{"compound": "Sr6Se5S", "space_group": "No. 12", "system": "electrons as charge carriers", "method": "HSE06 with spin–orbit coupling", "Seebeck coefficient at 600 K and a carrier concentration of 1e+18 cm⁻³ [uV/K]": -577, "Seebeck coefficient at 600 K and a carrier concentration of 1e+19 cm⁻³ [uV/K]": -380, "Seebeck coefficient at 600 K and a carrier concentration of 1e+20 cm⁻³ [uV/K]": -191, "Seebeck coefficient at 600 K and a carrier concentration of 1e+21 cm⁻³ [uV/K]": -53}
{"compound": "LaInF6", "space_group": "No. 225", "system": "electrons as charge carriers", "method": "r²SCAN with spin–orbit coupling", "Seebeck coefficient at 600 K and a carrier concentration of 1e+18 cm⁻³ [uV/K]": -553, "Seebeck coefficient at 600 K and a carrier concentration of 1e+19 cm⁻³ [uV/K]": -356, "Seebeck coefficient at 600 K and a carrier concentration of 1e+20 cm⁻³ [uV/K]": -171, "Seebeck coefficient at 600 K and a carrier concentration of 1e+21 cm⁻³ [uV/K]": -37}
{"compound": "Cs2Pt3S4", "space_group": "No. 69", "system": "electrons as charge carriers", "method": "r²SCAN with spin–orbit coupling", "Seebeck coefficient at 600 K and a carrier concentration of 1e+18 cm⁻³ [uV/K]": -751, "Seebeck coefficient at 600 K and a carrier concentration of 1e+19 cm⁻³ [uV/K]": -552, "Seebeck coefficient at 600 K and a carrier concentration of 1e+20 cm⁻³ [uV/K]": -354, "Seebeck coefficient at 600 K and a carrier concentration of 1e+21 cm⁻³ [uV/K]": -158}
{"compound": "Rb3ScF6", "space_group": "No. 225", "system": "electrons as charge carriers", "method": "HSE06 with spin–orbit coupling", "Seebeck coefficient at 600 K and a carrier concentration of 1e+18 cm⁻³ [uV/K]": -502, "Seebeck coefficient at 600 K and a carrier concentration of 1e+19 cm⁻³ [uV/K]": -306, "Seebeck coefficient at 600 K and a carrier concentration of 1e+20 cm⁻³ [uV/K]": -128}
{"compound": "Li5TaO5", "space_group": "No. 15", "system": "electrons as charge carriers", "method": "HSE06 with spin–orbit coupling", "Seebeck coefficient at 600 K and a carrier concentration of 1e+18 cm⁻³ [uV/K]": -548, "Seebeck coefficient at 600 K and a carrier concentration of 1e+19 cm⁻³ [uV/K]": -351, "Seebeck coefficient at 600 K and a carrier concentration of 1e+20 cm⁻³ [uV/K]": -167, "Seebeck coefficient at 600 K and a carrier concentration of 1e+21 cm⁻³ [uV/K]": -46}
{"compound": "Ag3CuIn4Te8", "space_group": "No. 81", "system": "positive charge carriers (holes)", "method": "HSE06 with spin–orbit coupling", "Seebeck coefficient at 600 K and a carrier concentration of 1e+18 cm⁻³ [uV/K]": 541, "Seebeck coefficient at 600 K and a carrier concentration of 1e+19 cm⁻³ [uV/K]": 345, "Seebeck coefficient at 600 K and a carrier concentration of 1e+20 cm⁻³ [uV/K]": 162, "Seebeck coefficient at 600 K and a carrier concentration of 1e+21 cm⁻³ [uV/K]": 58}
{"compound": "hexagonal-diamond Ge", "space_group": "P63/mmc", "system": "holes", "method": "r²SCAN with spin–orbit coupling", "remark": "The undoped crystal's own electrons and holes change the coefficient by 10 μV/K or more up to 10¹⁹ per cm³ at 300 K, up to 10¹⁹ at 600 K and up to 10²⁰ at 900 K, and the second set's often at heavier doping and lower temperature too. Those values, of which some even have their sign reversed, hang on the gap, and on giving electrons and holes the same relaxation time. r2SCAN can close a real gap. HSE06 gives these bands a gap of 0.29 eV", "Seebeck coefficient at 600 K and a carrier concentration of 1e+18 cm⁻³ [uV/K]": -99, "Seebeck coefficient at 600 K and a carrier concentration of 1e+19 cm⁻³ [uV/K]": 17, "Seebeck coefficient at 600 K and a carrier concentration of 1e+20 cm⁻³ [uV/K]": 120}
{"compound": "Ag2CdSnTe4", "space_group": "I-42m", "system": "electrons", "method": "r²SCAN with spin–orbit coupling", "remark": "The undoped crystal's own electrons and holes change the coefficient by 10 μV/K or more up to 10¹⁸ per cm³ at 300 K, up to 10¹⁹ at 600 K and up to 10¹⁹ at 900 K, and the second set's often at heavier doping and lower temperature too. Those values hang on the gap, and on giving electrons and holes the same relaxation time. r2SCAN usually makes a gap too narrow. HSE06 gives these bands a gap of 0.38 eV", "Seebeck coefficient at 600 K and a carrier concentration of 1e+18 cm⁻³ [uV/K]": -105, "Seebeck coefficient at 600 K and a carrier concentration of 1e+19 cm⁻³ [uV/K]": -167, "Seebeck coefficient at 600 K and a carrier concentration of 1e+20 cm⁻³ [uV/K]": -112}
{"compound": "CsS3", "space_group": "No. 2", "system": "positive charge carriers (holes)", "method": "r²SCAN with spin–orbit coupling", "Seebeck coefficient at 600 K and a carrier concentration of 1e+18 cm⁻³ [uV/K]": 689, "Seebeck coefficient at 600 K and a carrier concentration of 1e+19 cm⁻³ [uV/K]": 490, "Seebeck coefficient at 600 K and a carrier concentration of 1e+20 cm⁻³ [uV/K]": 292, "Seebeck coefficient at 600 K and a carrier concentration of 1e+21 cm⁻³ [uV/K]": 96}
{"compound": "Ag2GaAlSe4", "space_group": "No. 82", "system": "positive charge carriers (holes)", "method": "r²SCAN with spin–orbit coupling", "Seebeck coefficient at 600 K and a carrier concentration of 1e+18 cm⁻³ [uV/K]": 666, "Seebeck coefficient at 600 K and a carrier concentration of 1e+19 cm⁻³ [uV/K]": 470, "Seebeck coefficient at 600 K and a carrier concentration of 1e+20 cm⁻³ [uV/K]": 286, "Seebeck coefficient at 600 K and a carrier concentration of 1e+21 cm⁻³ [uV/K]": 140}
{"compound": "Ca3Si9B36C", "space_group": "R3m", "system": "electrons", "method": "HSE06 with spin–orbit coupling", "Seebeck coefficient at 600 K and a carrier concentration of 1e+18 cm⁻³ [uV/K]": -551, "Seebeck coefficient at 600 K and a carrier concentration of 1e+19 cm⁻³ [uV/K]": -353, "Seebeck coefficient at 600 K and a carrier concentration of 1e+20 cm⁻³ [uV/K]": -164, "Seebeck coefficient at 600 K and a carrier concentration of 1e+21 cm⁻³ [uV/K]": -49}
{"compound": "ScF3", "space_group": "No. 221", "system": "electrons as charge carriers", "method": "HSE06 with spin–orbit coupling", "Seebeck coefficient at 600 K and a carrier concentration of 1e+18 cm⁻³ [uV/K]": -810, "Seebeck coefficient at 600 K and a carrier concentration of 1e+19 cm⁻³ [uV/K]": -611, "Seebeck coefficient at 600 K and a carrier concentration of 1e+20 cm⁻³ [uV/K]": -413, "Seebeck coefficient at 600 K and a carrier concentration of 1e+21 cm⁻³ [uV/K]": -217}